Computed values

At the r²SCAN level, IrMnPt₆ (space group C2/m) shows a N(E_F) of 1.05 per eV per atom.
According to r²SCAN, Hf₇Sc (space group Immm) has a N(E_F) of 0.44 per eV per atom.
According to r²SCAN, Ta3GeC2 (space group P63/mmc) has a N(E_F) of 0.36 per eV per atom.
According to r²SCAN+rVV10, Nb₂SiTe₄ (space group P2/m) has a N(E_F) of 0.24 per eV per atom.
At the r²SCAN level, CNO₂Y₄ (space group I4/mmm) shows a N(E_F) of 0.17 per eV per atom.
At the r²SCAN level, Au₆Hf₂Zr (space group C2/m) shows a N(E_F) of 0.52 per eV per atom.
At the r²SCAN level, Mn₁₂Sc₂Si₇ (space group P6̄) shows a N(E_F) of 0.36 per eV per atom.
According to r²SCAN, Ba2Fe2N3 (space group Cmce) has a N(E_F) of 0.32 per eV per atom.